Compound	Symmetry	System	Theory	Remark	Result
monoclinic HfO₂	P2₁/c	Tiᵢ center, spin state with total moment 0 μB for defect charge 0 and 1 μB for defect charge -1	r2SCAN	the spin is unsure; a lower electronic state was found; such energies were too low in their lab check	E_opt (vertical), electron photoionization to the conduction band from charge -1 1.09 eV
amorphous form of InGaZnO₄	-	O atom (bonded to 2 In and 1 Ga; 3.75 Å from the defect) at an O vacancy holding one H (charge +1; as H on metal; the missing O was bonded to 1 Ga and 2 Zn; nearest metals Ga at 1.7 Å, Zn at 2.2 Å, Zn at 2.3 Å, Ga at 3.2 Å and Ga at 3.4 Å)	LAK on r²SCAN geometries	such values missed their lab check; a learned potential made the glass	¹⁷O quadrupolar coupling constant C_Q 4.08 MHz